## a free-standing (001) film of 3 cation layers cut from polar orthorhombic (Pca21) ZrO2, polar axis c, 1×2 cell, with 1 × (O²⁻ added on the positive face and O²⁻ taken off on the negative face) per 53 Å² cell
HSE06 on r²SCAN+rVV10 geometries results
remark: not checked against measurements; it may have no barrier to the lower form; only metastable
surface energy σ (mean of both faces): 1.8 J/m2
energy with respect to the bulk monoclinic (P21/c) phase: 1035.8 meV per cation
vacuum level on the side the polarization points toward minus that on the opposite side: 0.76 eV

## free-standing (100) slab of monoclinic (P21/c) Hf<sub>0.5</sub>Zr<sub>0.5</sub>O<sub>2</sub> with 6 cation layers, alternating Hf/Zr atomic layers, clean surfaces
LDA on r²SCAN+rVV10 geometries results
remark: not checked against measurements
surface energy σ (mean of both faces): 1.9 J/m2
energy with respect to the bulk monoclinic (P21/c) phase: 547.3 meV per cation
magnitude of the vacuum-level step across the film: 0.00 eV

## t-HfO<sub>2</sub> (110) slab in vacuum (P42/nmc, 6 cation layers), orientation given for a 3.6 × 3.6 × 5.2 Å bulk cell, each surface carrying 1 adsorbed H<sub>2</sub>O per 26 Å²
r²SCAN+rVV10 results
remark: this method missed its lab check; it may have no barrier to the lower form; only metastable
surface energy σ (mean of both faces, relative to the crystal and free H2O at 0 K): 0.9 J/m2